{"formula": "TiCoSi", "sg": "Pnma", "case": "+1.5% uniaxial strain along [010]", "xc": "DFT (PBE)", "mean density of states in a window of roughly ±0.4 eV centred on E_F [states/eV per atom]": 0.802, "strain energy per atom [meV per atom]": 1.695, "uniaxial normal stress (compression negative) [GPa]": 3.017}
{"formula": "Co₂Pt₂SiGe", "sg": "Pm, no. 6", "xc": "DFT (PBE)", "mean density of states in a window of roughly ±0.4 eV centred on E_F [states/eV per atom]": 0.656, "spin polarization around the Fermi energy [%]": -32.63, "maximum local spin moment [μB]": 0.873}
{"formula": "TiW₂NbCo₈", "sg": "R3m, no. 160", "xc": "DFT (r2SCAN)", "mean density of states in a window of roughly ±0.4 eV centred on E_F [states/eV per atom]": 1.123, "spin polarization around the Fermi energy [%]": -14.88, "maximum local spin moment [μB]": 1.766}
{"formula": "ordered BaSi₁.₅Ge₀.₅", "sg": "C222₁, no. 20", "xc": "DFT (PBEsol)", "mean density of states in a window of roughly ±0.4 eV centred on E_F [states/eV per atom]": 0.339, "energy difference ΔE with respect to the Imm2 ordered configuration [meV per atom]": -3.163}
{"formula": "Ca₂RhO₄", "sg": "Cmce, no. 64", "xc": "DFT-LDA", "mean density of states in a window of roughly ±0.4 eV centred on E_F [states/eV per atom]": 0.549, "maximum local spin moment [μB]": 0.000}
{"formula": "W4SeTe7", "sg": "Pm", "xc": "PBE+D3(BJ)", "mean density of states in a window of roughly ±0.4 eV centred on E_F [states/eV per atom]": 0.288}
{"formula": "ordered CoGe₀.₂₅Si₀.₇₅", "sg": "P2₁, no. 4", "case": "+1.2% uniaxial strain along [010]", "xc": "DFT (PBEsol)", "mean density of states in a window of roughly ±0.4 eV centred on E_F [states/eV per atom]": 0.585, "strain energy per atom [meV per atom]": 1.041, "uniaxial normal stress (compression negative) [GPa]": 2.497}
{"formula": "Cu₇Al₂Ga₂", "sg": "P6̄m2, no. 187", "case": "+3% uniaxial strain along [1-100], other dimensions held", "xc": "DFT (PBE)", "mean density of states in a window of roughly ±0.4 eV centred on E_F [states/eV per atom]": 0.232, "strain energy per atom [meV per atom]": 7.328, "uniaxial normal stress (compression negative) [GPa]": 5.444}
{"formula": "WHfIr₂O₈", "sg": "Pmmm, no. 47", "xc": "TPSS", "mean density of states in a window of roughly ±0.4 eV centred on E_F [states/eV per atom]": 0.405}
{"formula": "Ti₃ReSe₈", "sg": "P6̄m2, no. 187", "case": "at 0.5 GPa", "xc": "rev-vdW-DF2", "mean density of states in a window of roughly ±0.4 eV centred on E_F [states/eV per atom]": 0.468}
{"formula": "InAg3O2", "sg": "Cmme", "xc": "DFT (PBEsol)", "mean density of states in a window of roughly ±0.4 eV centred on E_F [states/eV per atom]": 0.143}
{"formula": "YBa2Cu3O7", "sg": "Pmmm", "xc": "DFT (r2SCAN)", "remark": "doubtful", "mean density of states in a window of roughly ±0.4 eV centred on E_F [states/eV per atom]": 0.280}
{"formula": "Ti₃Nb₃C₄Si₂", "sg": "P3m1, no. 156", "xc": "DFT (r2SCAN)", "mean density of states in a window of roughly ±0.4 eV centred on E_F [states/eV per atom]": 0.380}
{"formula": "Mn₃S₂Se", "sg": "I4̄m2, no. 119", "case": "no spin", "xc": "revPBE", "mean density of states in a window of roughly ±0.4 eV centred on E_F [states/eV per atom]": 1.229, "energy relative to the FM-initialized state [meV per Mn atom]": 1132}
{"formula": "Ta₃Mo₂CrN₆", "sg": "P3m1, no. 156", "case": "+0.5% biaxial strain in the (0001) plane", "xc": "DFT (PBE)", "mean density of states in a window of roughly ±0.4 eV centred on E_F [states/eV per atom]": 0.444}
{"formula": "Hf₃Zr₃SiC₂N₃", "sg": "Cm, no. 8", "case": "+1.6% biaxial strain in the (001) plane, other dimensions held", "xc": "DFT (PBEsol)", "mean density of states in a window of roughly ±0.4 eV centred on E_F [states/eV per atom]": 0.285, "strain energy per atom [meV per atom]": 10.16, "mean in-plane stress σ_∥ (positive = tensile) [GPa]": 7.695}
{"formula": "HfCrC", "sg": "Pnma, no. 62", "case": "on the lattice of HfMoC", "xc": "DFT (PBE)", "mean density of states in a window of roughly ±0.4 eV centred on E_F [states/eV per atom]": 0.765}
{"formula": "Hf₄Co₇Ge₆", "sg": "Im3̄m, no. 229", "case": "+4.5% shear strain between [110] and [001]", "xc": "TPSS", "mean density of states in a window of roughly ±0.4 eV centred on E_F [states/eV per atom]": 0.462, "strain energy per atom [meV per atom]": 11.64, "σ_shear [GPa]": 5.982}
{"formula": "MoW₂Se₉", "sg": "Cmmm, no. 65", "xc": "WC", "mean density of states in a window of roughly ±0.4 eV centred on E_F [states/eV per atom]": 0.795}
{"formula": "V₃WO₈", "sg": "P2/m, no. 10", "xc": "DFT (PBE)", "mean density of states in a window of roughly ±0.4 eV centred on E_F [states/eV per atom]": 0.434, "spin polarization around the Fermi energy [%]": 79.65, "maximum local spin moment [μB]": 1.599}
{"formula": "Sc4Mn7Al", "sg": "P-3m1", "case": "-1% uniaxial strain along [11-20]", "xc": "DFT-LDA", "mean density of states in a window of roughly ±0.4 eV centred on E_F [states/eV per atom]": 1.132}
{"formula": "CaMnSO₂", "sg": "P4/mmm, no. 123", "case": "at 6 GPa", "xc": "DFT-LDA", "mean density of states in a window of roughly ±0.4 eV centred on E_F [states/eV per atom]": 0.298, "maximum local spin moment [μB]": 2.131}
{"formula": "CoNi₄Si₁₀", "sg": "Immm, no. 71", "xc": "DFT (PBEsol)", "mean density of states in a window of roughly ±0.4 eV centred on E_F [states/eV per atom]": 0.238}
{"formula": "Pt2Bi3Sb", "sg": "P21", "xc": "DFT (PBEsol)", "mean density of states in a window of roughly ±0.4 eV centred on E_F [states/eV per atom]": 0.326}